DFT results

PBE+D3+U run on orthorhombic Zn2GeSe2S2 in No. 42, (1+1) SL (remark: doubtful) finished: reciprocal of the direction-averaged inverse hole effective mass = 0.424 m0
PET-OMat-S (machine-learned potential) run on CoNiAl2 in P4/mmm finished: formation enthalpy = -0.62 eV/atom
LDA run on PbGeSe2Te, two-dimensional (2D) nanosheet, bilayer, 180° twist, Se on top of Te finished: electronic DOS in a window of about ±0.2 eV centered on the Fermi energy = 0.740 states/eV per atom
PBEsol run on B2 MgAu finished: formation enthalpy = -0.61 eV/atom
r2SCAN run on Ga2SeS, two-dimensional (2D) nanosheet, bilayer, 0° twist, Se atop S (remark: doubtful) finished: IP = 6.31 eV
PET-OMAD-S (machine-learned potential) run on trigonal MgCdZn2Te4 in No. 156, (2+2) SL finished: formation enthalpy = -0.48 eV/atom
PBEsol run on orthorhombic PdPtNi2Zn4 in No. 47, (1+1) SL (remark: doubtful: it includes the strain energy of another functional's geometry) finished: formation enthalpy = -0.39 eV/atom
MACE-MPA-0 (machine-learned potential) run on tetragonal RbKNb2O6 in No. 99, (1+1) SL finished: formation enthalpy = -2.56 eV/atom